Computed values

HfTaO4 (I41md, #109) by OFR2 (remark: doubtful: it includes the strain energy of another functional's geometry) → E_form -3.1 eV/atom
Sr2Au2ZnSi5 (Amm2, #38) by DFT (r2SCAN) → E_form -0.4 eV/atom
Mg4ZnCdAs4 (Cm, #8) by hybrid DFT (HSE06) → theoretical band-gap energy 0.9 eV
Ti3TaNi2 (Fmm2), on the lattice of Zr3TaNi2 by DFT (r2SCAN) → mean NN distance 2.662 Å, mean Ti-site bond distance (CN = 15) 3.104 Å